Computed values

Within r²SCAN+U, Ba₂NdMoO₆ (space group C2/m) is found to have a mean spins with what they induce (Mo) of 1 μB. Within r²SCAN+U, InVF₆ (space group P-31c) is found to have a mean spins with what they induce (V) of 2 μB. Al₉CrO₁₂(BO₃)₂ (space group P1) was studied in r²SCAN+U, where its mean spins with what they induce (Cr) equals 3 μB. Within DFT-r2SCAN, Zr4MnN2 (space group Cmcm) is found to have a mean spins with what they induce (Mn) of 2.3 μB. Within DFT-r2SCAN, MnP-type cobalt monoarsenide is found to have a mean spins with what they induce (Co) of 0.34 μB. Within DFT-r2SCAN, MgTi₂In₂ (space group P4/mbm) (remark: With all its spins parallel, the crystal lies 54 meV per spin above this order in r2SCAN, which is far less than in the model. So its spins don't follow the model, and none of these values can be relied on) is found to have a mean spins with what they induce (Ti) of 1.37 μB. Within r²SCAN+U+rVV10, MnGa₂I₂Br₆ (space group C2/m) is found to have a mean spins with what they induce (Mn) of 5 μB. VRu₃Si₂ (space group P4/mmm) was studied in DFT-r2SCAN, where its mean spins with what they induce (V) equals 1.14 μB. MgTi₂VO₆ (space group R3) was studied in r²SCAN+U, where its mean spins with what they induce (V) equals 3 μB. Within DFT-r2SCAN, La₂Co₂Zn₂C (space group C2/m) (remark: With all its spins parallel, the crystal lies 21 meV per spin above this order in r2SCAN, which is far less than in the model. So its spins don't follow the model, and none of these values can be relied on) is found to have a mean spins with what they induce (Co) of 0.54 μB. GdYAg₂Se₄ (space group Cmm2) was studied in DFT-r2SCAN, where its mean spins with what they induce (Gd) equals 7 μB. Within DFT-r2SCAN, HfMnSb (space group Pnma) is found to have a mean spins with what they induce (Mn) of 3.01 μB.